{"compound": "Mg2Cd2Te3Se", "space_group": "C2", "method": "r2SCAN+rVV10", "remark": "without LO-TO splitting", "top optical phonon [cm⁻¹]": 280}